Formula & Symmetry & System & Theory & Surface energy [J m-2] \\
\hline
AgInI4 & P2/c & (0 1 1) slab & r2SCAN+rVV10 & 0.23 \\
ThNiGe3 & P2/m & (1 1 -1) slab, spin-unpolarized & r2SCAN & 1.08 \\
Cu6ZnSi & P-6m2 & (10-10) slab & r2SCAN & 1.30 \\
NbNiAl & Imma & (0 1 1) slab & r2SCAN & 2.31 \\
olivine-type Ca2SnS4 & - & (0 1 0) slab & r2SCAN+rVV10 & 0.74 \\
Li3V2Sb4 & P63/mmc & (21-30) surface & PBEsol & 0.93 \\
C4S2F12 & P21/c & (102) surface & r2SCAN+D4 & 0.09 \\
magnesium metagermanate ilmenite & - & (11-26) slab & r2SCAN & 1.41 \\
RbTlGeS3 & C2/m & (2 0 -1) slab & r2SCAN+rVV10 & 0.25 \\
(H3O)I & R3m & (0001) surface & r2SCAN+rVV10 & 0.16 \\
Cd4TeSe2S & I-42m & (103) surface & r2SCAN+rVV10 & 0.61 \\
SnI2Cl2 & C2/c & (2 0 1) slab & r2SCAN+rVV10 & 0.10 \\